MFM capacitor at V = 0 (film: Pca21 HfO₂ (001), both electrodes: TiC (111) with C termination), 8 cation planes thick, rock-salt TiC strained to fit the film, single domain, polarization counted from cubic fluorite; r²SCAN+rVV10 (remark: not checked against measurements; an electrode reconstructed; an interface reacted); normalized out-of-plane polarization P/P_bulk in the middle of the film: 121 %